Calculated properties

formula & space group & system & method & remark & result \\
\hline
monoclinic InVO4 & C2/m, No. 12 & (110) slab, top layer O, then O and In & r²SCAN & - & outward displacement of the outermost O atoms relative to the slab centre -0.13 Å \\
tetragonal Cu2InGaS4 & I-4, No. 82 & Mg incorporated on the Cu sublattice, 2c position, (x, y, z) = (0, 0.5, 0.25), growth chemical potentials minimizing the defect's E_form & r²SCAN with HSE06 band edges & - & energy of defect formation with the Fermi level at the gap centre 0.32 eV \\
ScInSi2O7 & C2/m, No. 12 & randomly mixed alloy & r²SCAN & - & mean separation between nearest-neighbor scandium and oxygen atoms 2.13 Å; mean separation between nearest-neighbor indium and oxygen atoms 2.17 Å \\
orthorhombic Ti4GeSi7 & I2_12_12_1, No. 24 & neutral missing Ge atom, Ge-rich & r²SCAN & - & formation energy of the unrelaxed defect 2.35 eV; ΔM_tot 0.0 Bohr magnetons \\
HfO2 & Pca21 & Mg on Hf's site next to Mg on Hf's site & HSE06 & the host may rearrange around Mg_Hf–Mg_Hf(0); shallow levels aren't counted & highest stable q 0 e \\
monoclinic Cu2ZrTe2Se & C2/m, No. 12 & (100) slab, top layer Cu, then TeSe & r²SCAN & - & outward displacement of the outermost Cu atoms relative to the slab centre -0.33 Å \\
orthorhombic CoMoTeO6 & P2_12_12, No. 18 & neutral missing O atom, Wyckoff position 4c at (0.22, 0.32, 0.11), O-rich limit & r²SCAN+U+rVV10 & - & ΔM_tot 0.0 Bohr magnetons \\
cubic CsK2Sb & - & Fe incorporated on the K sublattice & r²SCAN+rVV10 with HSE06 band edges & - & unpaired electron count at charge +1 4; unpaired electron count at charge -1 4 \\
monoclinic Cu2HgSnSeS3 & Cm, No. 8 & Mg incorporated on the Cu sublattice & HSE06 & further charges may be stable & (+1/0) level relative to the valence band maximum 0.62 eV; donor ionization energy (+1/0) 0.00 eV \\
monoclinic Li4Ca2MgSi2N6 & C2/m, No. 12 & Al incorporated on the Si sublattice & DD-RSH-CAM & further charges may be stable & (+1/0) level relative to the valence band maximum 0.33 eV; donor ionization energy (+1/0) 5.22 eV; acceptor ionization energy (0/-1) 1.26 eV; (0/-1) level's depth below the conduction band minimum 4.29 eV \\
orthorhombic Sr2In3Bi3 & Pmmm, No. 47 & (010) slab, top layer In3Bi, then Sr2Bi2 & r²SCAN+rVV10 & - & work function 4.1 eV \\
monoclinic ScPu2Br6 & C2/m, No. 12 & - & r²SCAN+rVV10 & - & net magnetic moment μ 1.4 Bohr magnetons per atom \\
orthorhombic PbZrO3 & Pbam, No. 55 & missing Zr atom, at the chemical potential limit most favorable to the defect & r²SCAN with HSE06 band edges & further charges may be stable; The perfect crystal gains by a distortion that a defect or a carrier set off in another calculation, so it is probably unstable at 0 K, and these numbers are for the undistorted form & formation energy (charge +4, Fermi level at VBM) 3.10 eV; formation energy (charge +3, Fermi level at VBM) 3.72 eV; formation energy (charge +2, Fermi level at VBM) 4.58 eV; formation energy (charge +1, Fermi level at VBM) 5.12 eV; formation energy (charge 0, Fermi level at VBM) 5.43 eV; formation energy (charge -2, Fermi level at VBM) 6.50 eV \\
K2U3O8(IO3)4 & P-1 & (001) surface, ending in OI (out of O3I) over 2 O (out of O3I) and I, from the bulk band edges & HSE06 & - & EA 2.5 eV \\
triclinic CuNi9O10 & P-1, No. 2 & (120) slab, top layer O, then CuNi9O8 & r²SCAN+U & - & sphere-integrated magnetic moment of the topmost nickel atoms 1.65 Bohr magnetons; sphere-integrated magnetic moment of the topmost copper atoms 0.62 Bohr magnetons \\
diamond cubic Si & Fd-3m, No. 227 & interstitial C atom complexed with a substitutional Zn dopant & r²SCAN & Zn_Si–C_i can rearrange into a lower defect & E_bind for Zn_Si^-1 + C_i^0 ⇌ (Zn_Si-C_i)^-1 (positive if bound) 1.31 eV; E_bind for Zn_Si^-2 + C_i^0 ⇌ (Zn_Si-C_i)^-2 (positive if bound) 0.83 eV \\
rock salt PbTe & Fm-3m, No. 225 & missing Te atom, at the chemical potential limit most favorable to the defect & r²SCAN+rVV10 with HSE06 band edges & further charges may be stable & energy of defect formation with the Fermi level at the gap centre 1.13 eV \\
monoclinic Mg4ZnO5 & C2/m, No. 12 & - & r²SCAN & - & hull distance 18 meV per atom; energy of cohesion 4.94 eV per atom; mass per unit volume 4.30 g cm⁻³ \\
HgRh2Se4 & Fd-3m & Br on Se's site & r²SCAN with HSE06 band edges & further charges may be stable & (+1/0) level relative to the valence band maximum 0.94 eV; donor ionization energy (+1/0) 0.01 eV \\
Sb6O7(SO4)2 & Ccc2 & (010) surface, ending in O over Sb, from the bulk band edges & r²SCAN & - & ionization potential 6.8 eV \\
tetragonal Cd4BeS5 & I-4, No. 82 & S-on-Cd antisite & HSE06 & further charges may be stable & (0/-2) level relative to the valence band maximum 2.05 eV; (0/-2) level's depth below the conduction band minimum 0.54 eV \\
tetragonal Ba2Rh3IrGe4 & P-4m2, No. 115 & (101) slab, top layer half a layer of Ba, then RhIr and, on the other side, top layer half a layer of Ba, then 2 Rh & r²SCAN & - & surface energy γ̄ (mean of top and bottom surfaces) 1.30 J/m²; azimuthally averaged mean surface stress (tensile > 0) 0.5 N/m \\
monoclinic Bi10Mo3O24 & C2, No. 5 & Nb incorporated on the Mo sublattice, on the 4c site with fractional coordinates (0.13, 0.96, 0.93) & r²SCAN with HSE06 band edges & - & acceptor ionization energy (0/-1) 0.70 eV; (0/-1) level's depth below the conduction band minimum 3.12 eV \\
hexagonal Cu3Ta7O19 & P6_3/m, No. 176 & - & r²SCAN & - & calculated smallest direct gap including spin–orbit coupling (SOC) 1.50 eV \\
half-Heusler MgCuSn & - & (111) slab, top layer Sn, then Cu & r²SCAN & - & work function 4.4 eV \\
orthorhombic Ba2SiO4 & - & (001) slab, top layer Ba, then 2 O, from the bulk band edges & HSE06 & - & ionization potential 5.0 eV \\
TbHo3S6 & P21/m & interstitial Ho, in the growth that favours it most & r²SCAN with HSE06 band edges & further charges may be stable & energy of defect formation with the Fermi level at the gap centre -0.47 eV \\
monoclinic HfZrO4 & Pc, No. 7 & missing Zr atom complexed with W incorporated on the Hf sublattice, ordered arrangement of the alloy atoms & HSE06 & v_Zr can rearrange into a lower defect; a level of W_Hf–v_Zr may be missing & E_bind for Fermi energy at mid-gap (positive if bound) 1.82 eV \\
Te3SeO8 & P-1 & (100) surface, ending in O over O, half a plane of Te and SeO & r²SCAN+rVV10 & - & surface energy γ 0.6 J/m² \\
tetragonal BeCdSn2P4 & I-4, No. 82 & Be_Cd–Cd_Be double antisite, charge: 0 & r²SCAN & - & ΔE for site exchange of a nearby atom pair 0.15 eV \\
hexagonal Sr3Ta6Si4O26 & P-62m, No. 189 & missing Ta atom, at the chemical potential limit most favorable to the defect & r²SCAN with HSE06 band edges & further charges may be stable & formation energy (charge +3, Fermi level at VBM) 3.13 eV; formation energy (charge +2, Fermi level at VBM) 4.18 eV; formation energy (charge +1, Fermi level at VBM) 6.53 eV; formation energy (charge 0, Fermi level at VBM) 7.53 eV; formation energy (charge -1, Fermi level at VBM) 9.80 eV; formation energy (charge -2, Fermi level at VBM) 12.09 eV \\
Li2O & Fm-3m & interstitial H, in the growth that favours it most & r²SCAN with HSE06 band edges & - & energy of defect formation with the Fermi level at the gap centre 2.31 eV \\